Computed values

orthorhombic strontium erbium copper sulfide SrErCuS$_3$ in Cmcm, No. 63 by r2SCAN → effective mass of electrons 0.61 m₀
orthorhombic Rh-Pd-Al compound RhPd$_2$Al$_4$ in Cmmm, No. 65 by r2SCAN → mean atomic volume 15.2 A^3/atom
Tl9YTe6 in I4/m by r2SCAN+rVV10 → 5p orbital population per Te atom (occupied states) 4.4, barycentre of the filled part of the Te 5p band referenced to the valence band edge E$_v$ -1.98 eV
hexagonal copper zinc silicide Cu$_3$Zn$_2$Si in P6$_3$/mmc, No. 194 by r2SCAN → average Bader volume of Cu 12.4 Å³, average Bader volume of Zn 12.7 Å³, average Bader volume of Si 14.1 Å³
Ba2CuGe2O7 in P-421m by r2SCAN → dE_g/dP -7.6 meV/GPa, calculated dE_g/d ln V 0.62 eV, calculated V(∂E$_g$^dir/∂V) 0.60 eV, slope of ln(magnetic moment) vs. ln(volume) 0.02, bulk modulus (K) 81.5 GPa
rhombohedral rubidium scandium neptunium telluride Rb$_4$ScNp$_3$Te$_8$ in R$\bar{3}$m, No. 166 by r2SCAN+rVV10 → average QTAIM charge of Rb 0.78 e, average QTAIM charge of Sc 1.73 e, average QTAIM charge of Np 1.68 e, average QTAIM charge of Te -1.23 e
hexagonal Fe-Ga compound Fe$_2$Ga in P6$_3$/mmc, No. 194 by r2SCAN → free-carrier plasma frequency 5.88 eV, root-mean-square Fermi velocity 5.12 ×10⁵ m/s, resistivity–mean free path product (ρλ) 9.86 ×10⁻¹⁶ Ω m², lowest plasma frequency ω$_p$ 5.16 eV, maximum Drude plasma frequency 6.21 eV, product of resistivity and electron mean free path along the most favourable axis 9.04 ×10⁻¹⁶ Ω m²
MgNbIr2 in P4/mmm by r2SCAN → N(E$_F$) 0.68 per eV per atom